Calculations on orthorhombic Mg4BiSbP2O12 (space group Amm2, orthorhombic) with DFT-PBEsol yield an electron band mass of 0.81 m_e. With hybrid DFT (HSE06), we obtain for a molybdenum-for-zinc substitution in tetragonal Zn2SiO4 (space group I-42d, tetragonal) (1 out of 16) an a-axis length of 7.091 Å, a unit cell dimension c of 6.451 Å, an average distance from the dopant site to its 4 nearest neighbors of 2.121 Å and a per-atom volume change ΔV/V0 of 1.409 %. With DFT-PBEsol, we obtain for hexagonal ZrMn6AlIn5 (space group P-6m2, hexagonal) a volume per atom of 16.4 Å³/atom. With AM05, we obtain for a neutral native nitrogen interstitial in orthorhombic Ca3InN3 (space group Cmcm, orthorhombic) (28 atoms/cell) a net magnetic moment of the simulation cell (spin only) of 1 Bohr magnetons. Calculations on monoclinic NiAu2Sn4 (space group C2/m, monoclinic) with DFT (r2SCAN) yield an a-axis length of 7.601 Å, a lattice parameter b of 4.365 Å, a unit cell dimension c of 9.623 Å, a D_calc of 10.01 g cm⁻³, a mean nearest-neighbour distance of 2.675 Å and a mean interatomic distance between nickel and its 8 nearest neighbouring atoms of 2.688 Å. Calculations on monoclinic Sr5CaO6 (010) (space group C2/m, monoclinic) (10.8-Å-thick slab) with hybrid DFT (HSE06) yield a γ_surf of 1.18 J/m2. Calculations on cubic TiNbMoCu (space group F-43m, cubic) with HISS yield a DOS near EF (about ±0.4 eV) of 0.671 states/eV per atom. With DFT (LDA), we obtain for a vanadium-for-silicon substitution in thortveitite-type Sc2Si2O7 (1 out of 8) a net magnetic moment of the simulation cell (spin only) of 1 Bohr magnetons and a maximum spin magnetic moment on a single atom of 0.848 Bohr magnetons. Calculations on hexagonal MgCu2 (10-10) (space group P63/mmc, hexagonal) (8.5-Å-thick slab) with EAM (force field) yield a γ_surf of 0.95 J/m2. Calculations on a copper-for-palladium substitution (next to 7 Ga, 1 Hf and 6 Pd) in trigonal HfPd3Ga2 (space group P-3m1, trigonal) (1 out of 18) with DFT (r2SCAN) yield a DOS near EF (about ±0.4 eV) of 0.423 states/eV per atom. With PET-OMat-S (machine-learned potential), we obtain for orthorhombic Mg2LaCd3 (space group Amm2, orthorhombic) a volume per atom of 25.3 Å³/atom. With DFT-PBEsol, we obtain for tetragonal Ca4BiTe2I (100) (space group I4/mmm, tetragonal) (6.3-Å-thick slab) an electron affinity (EA) of 2.96 eV. With Hartree-Fock, we obtain for a neutral sodium-on-indium antisite (site 2 of 2) in monoclinic Na2In2GeSe6 (space group Cc, monoclinic) (44 atoms/cell) a net magnetic moment of the simulation cell (spin only) of 2 Bohr magnetons and a maximum spin magnetic moment on a single atom of 0.582 Bohr magnetons. With DFT-PBEsol, we obtain for CdHg3Te4 (space group R3m) a volume per atom of 34.4 Å³/atom. Calculations on L12 Ni3Ge with SG4 yield a DOS near EF (about ±0.4 eV) of 0.697 states/eV per atom. Calculations on tetragonal Cs2CuAuBr6 (100) (space group I4/mmm, tetragonal) (11.3-Å-thick slab) with DFT (r2SCAN) yield an electron affinity (EA) of 5.34 eV. With DFT-PBEsol, we obtain for rhombohedral ScFe2SnO6 (space group R3, rhombohedral) a DOS near EF (about ±0.4 eV) of 0.676 states/eV per atom, a spin polarization near the Fermi level of 1.87 % and a maximum spin magnetic moment on a single atom of 3.461 Bohr magnetons. With hybrid DFT (HSE06), we obtain for orthorhombic HfZr3N2 (010) (space group Amm2, orthorhombic) (15.2-Å-thick slab) (remark: doubtful: it includes the strain energy of another functional's geometry) a γ_surf of 2.25 J/m2. Calculations on tetragonal MgMoRh2 (space group P4/mmm, tetragonal) with r²SCAN+SOC yield a DOS near EF (about ±0.4 eV) of 0.629 states/eV per atom. Calculations on a neutral Ga vacancy (site 3 of 3) in In2Ga3P3As2 (space group R3m) (40-atom cell) with DFT (r2SCAN) yield an average outward breathing displacement of the defect's nearest neighbours of -0.089 Å and a maximum atomic displacement in the host lattice of 0.410 Å. Calculations on Zr3SSe5 (space group P31m) with HSE06+D3 yield a volume per atom of 25.6 Å³/atom. With SOGGA, we obtain for rhombohedral MgAgCl3 (11-20) (space group R-3, rhombohedral) (13.0-Å-thick slab) an electron affinity (EA) of 4.12 eV. Calculations on a neutral tellurium-on-tantalum antisite in rhombohedral K3TaSeTe3 (space group R3m, rhombohedral) (relative to the pure elements, supercell of 32 atoms) with DFT (r2SCAN) yield a defect formation energy of 2.63 eV. Calculations on LiBaP (space group P63/mmc) with HSEsol yield a calculated bandgap energy of 1.60 eV.